Calculated properties

NH2-covered Si-terminated C54-TiSi2(111), slab area 1.36 × 10⁻¹⁴ cm² per cell by optB88-vdW//rev-vdW-DF2 (remark: not checked against measurements; the surface itself rearranges; lies above a mixture of thinner and denser layers in rev-vdW-DF2) => E_f per adsorbate at 7.3 nm⁻² (average, referenced to NH3(g) and H2(g)) -0.65 eV, E_f per adsorbate at 8.8 nm⁻² (average, referenced to NH3(g) and H2(g)) -0.58 eV
(CH3)3CN(ads) on Mo(111), slab area 1.55 × 10⁻¹⁴ cm² per cell by optB88-vdW//rev-vdW-DF2 (remark: not checked against measurements; the surface itself rearranges; a forced packing, past saturation) => ΔEf per adsorbate at θ = 5.2 nm⁻² (ref. CH4(g), NH3(g), H2(g)) 2.76 eV
an adlayer of CH2CHCH2 on Ir(111), 1.03 nm² cell by rev-vdW-DF2 => E_f per adsorbate at 1.0 nm⁻² (average, referenced to CH4(g) and H2(g)) 1.60 eV, E_f per adsorbate at 1.9 nm⁻² (average, referenced to CH4(g) and H2(g)) 1.67 eV, E_f per adsorbate at 2.9 nm⁻² (average, referenced to CH4(g) and H2(g)) 1.75 eV, E_f per adsorbate at 3.9 nm⁻² (average, referenced to CH4(g) and H2(g)) 1.82 eV, E_f per adsorbate at 4.8 nm⁻² (average, referenced to CH4(g) and H2(g)) 2.20 eV, E_f per adsorbate at 6.8 nm⁻² (average, referenced to CH4(g) and H2(g)) 2.98 eV
adlayer of Cp on Ni-terminated δ-Ni2Si(100) (axes b < a < c), slab area 1.57 × 10⁻¹⁴ cm² per cell by rev-vdW-DF2 (remark: not checked against measurements; at best metastable in rev-vdW-DF2; a forced packing, past saturation) => E_f per adsorbate at 5.1 nm⁻² (average, referenced to CH4(g) and H2(g)) 5.87 eV
adlayer of Cp on Si-terminated hexagonal MoSi2(10-11), slab area 1.78 × 10⁻¹⁴ cm² per cell by RPBE//rev-vdW-DF2 (remark: not checked against measurements; lies above a mixture of thinner and denser layers in rev-vdW-DF2) => E_f per adsorbate at 1.1 nm⁻² (average, referenced to CH4(g) and H2(g)) 7.14 eV
an adlayer of CH on Ni/Si-terminated NiSi(111), 1.16 nm² cell by r²SCAN+rVV10//rev-vdW-DF2 (remark: not checked against measurements; the surface itself rearranges) => E_f per adsorbate at 6.9 nm⁻² (average, referenced to CH4(g) and H2(g)) 1.25 eV, E_f per adsorbate at 10.4 nm⁻² (average, referenced to CH4(g) and H2(g)) 1.37 eV, E_f per adsorbate at 11.2 nm⁻² (average, referenced to CH4(g) and H2(g)) 1.46 eV, E_f per adsorbate at 12.1 nm⁻² (average, referenced to CH4(g) and H2(g)) 1.60 eV
SiH(ads) on Ru(0001), slab area 1.02 × 10⁻¹⁴ cm² per cell by optB88-vdW//rev-vdW-DF2 => E_f per adsorbate at 1.0 nm⁻² (average, referenced to SiH4(g) and H2(g)) -1.51 eV, E_f per adsorbate at 5.9 nm⁻² (average, referenced to SiH4(g) and H2(g)) -1.64 eV, E_f per adsorbate at 7.9 nm⁻² (average, referenced to SiH4(g) and H2(g)) -1.60 eV, E_f per adsorbate at 9.8 nm⁻² (average, referenced to SiH4(g) and H2(g)) -1.56 eV, E_f per adsorbate at 11.8 nm⁻² (average, referenced to SiH4(g) and H2(g)) -1.44 eV, E_f per adsorbate at 13.8 nm⁻² (average, referenced to SiH4(g) and H2(g)) -1.15 eV
an adlayer of ScCp on Al/Sc-terminated Al3Sc(111), 2.03 nm² cell by rev-vdW-DF2 (remark: not checked against measurements; the surface itself rearranges; at best metastable in rev-vdW-DF2) => mean reaction energy per adsorbate for forming the adlayer from Sc(s), CH4(g) and H2(g), at 4.9 nm⁻² 4.06 eV
atomic fluorine adsorbed as a layer on Si-terminated CoSi2(111), slab area 1.12 × 10⁻¹⁴ cm² per cell by rev-vdW-DF2 (remark: not checked against measurements; the surface itself rearranges; may be far too high, as forms that rebuild the surface were set aside) => mean formation energy per adsorbate at 16.1 per nm², against F2(g) -3.70 eV, mean formation energy per adsorbate at 17.0 per nm², against F2(g) -3.66 eV
C-covered θ-CuAl2(001) surface with Al termination (atomic C adlayer), slab area 1.46 × 10⁻¹⁴ cm² per cell by r²SCAN+rVV10//rev-vdW-DF2 (remark: not checked against measurements; the surface itself rearranges; lies above a mixture of thinner and denser layers in rev-vdW-DF2) => E_f per adsorbate at 5.5 nm⁻² (average, referenced to CH4(g) and H2(g)) 2.05 eV
(CH3)3CN adlayer on Al-terminated Al3Ta(110), slab area 1.86 × 10⁻¹⁴ cm² per cell by optB88-vdW//rev-vdW-DF2 (remark: not checked against measurements; the surface itself rearranges; at best metastable in rev-vdW-DF2; may be far too high, as forms that rebuild the surface were set aside) => ΔEf per adsorbate at θ = 5.4 nm⁻² (ref. CH4(g), NH3(g), H2(g)) 3.74 eV
adlayer of atomic Ru on Ru/Si-terminated CsCl-type RuSi(110), slab area 0.97 × 10⁻¹⁴ cm² per cell by rev-vdW-DF2 (remark: not checked against measurements; the surface itself rearranges; lies above a mixture of thinner and denser layers in rev-vdW-DF2; the program warned about an electronic state) => adsorbate formation energy averaged over the layer, 10.3 nm⁻², taking Ru(s) as the zero of energy for Ru 1.07 eV